DFT results

LDA predicts that MgCdZn4S6 (R3m, #160) (-1% biaxial strain in the (11-20) plane) has a volume of 19.8 Å³ per atom.
HSEsol gives MnVO3 (R-3, #148) (at 6 GPa) a magnetic moment of 0.80 μB per atom.
r²SCAN gives Sr2NbTiO6 (P4/mmm, #123) (+1.5% biaxial strain in the (001) plane) a volume of 12.9 Å³ per atom.
PBEsol gives B31 nickel monosilicide (at 10 GPa) a longest distance from Si to its first shell of neighbours of 2.614 Å and a change in volume of -4.800 %.
LAK gives CsCl-type ruthenium aluminide a density of states within about 0.2 eV of the Fermi level of 0.786 states/eV per atom and a mean Fermi velocity of 5.637 10⁵ m/s.
PBEsol gives ordered Ga0.5Al0.5P (R3m, #160) (at 6 GPa) a volume of 19.1 Å³ per atom.
r²SCAN gives ordered HfGe0.5Si0.5O4 (C2/m, #12) an electron effective mass of 0.43 electron masses.
PBE+rVV10L predicts that Ti4CoAl7 (Imm2, #44) has a theoretical band gap of 0.00 eV.